BiSbTe3 (P21/m), sheet, 2 layers thick
functional: LDA
electron affinity: 4.64 eV

SiCO4 (Cc)
functional: PBE+D3
calculated band gap: 6.44 eV

Sn, (001) film, about 9 Å thick, with arsenic in place of the outermost tin
functional: LDA
work function: 4.42 eV

GeBiSb3Te7 (P3m1), neutral Bi on the Te site (site 6 of 7), relative to the pure elements, supercell of 36 atoms
functional: rVV10
defect formation energy: 1.09 eV

CsAlBr4 (Pnma), (100) surface, 12.6 Å film
functional: HSE
calculated band gap: 5.58 eV

SrSnN2 (strontium tin nitride) (P4/nmm), (100) surface plane, slab thickness = 8.0 Å
functional: HSE03
calculated smallest direct gap: 0.971 eV

Li3TaO4 (lithium tantalum oxide) (Pmn21), neutral Ta interstitial, relative to the pure elements, supercell of 32 atoms
functional: GGA-PBEsol
defect formation energy: 5.66 eV

CuAlSiSe4 (I-4)
functional: GGA-PBE
lattice constant a: 5.519 Å
lattice constant c: 10.71 Å